Compound, Case, Method, Remark, In 3d core-level binding energy shift relative to the In average in the defect-free film [eV]
melt-quenched amorphous InGaZnO4 (quench rate 3 K/ps), "In atom (with a share of the trapped electrons; neighbours O at 2.05, 2.20 and 2.29 Å; H at 1.79 Å; nearest metal In at 2.85 Å; 1.79 Å from the defect) at an O vacancy holding one H (charge -1; as H on metal; the missing O was bonded to 3 In; nearest metals In at 1.9 Å, In at 1.9 Å, In at 2.0 Å, Zn at 2.9 Å and Ga at 3.5 Å)", LAK ΔSCF on r²SCAN geometries, "not checked against measurements; a learned potential made the glass; metals trap two of the electrons, and in HSE06 such forms are almost never as stable as charge +1; includes a lasting rearrangement of the glass; without the cell's charged background, about 0.2 eV higher per unit of positive charge", -0.28